Calculated properties

1. AgHg$_2$InSe$_2$S$_2$ (space group No. 42): SCAN0 (remark: doubtful: it includes the strain energy of another functional's geometry) energy of mixing from AgHg2InS4 and AgHg2InSe4 in the I-42m structure 4.517 meV/atom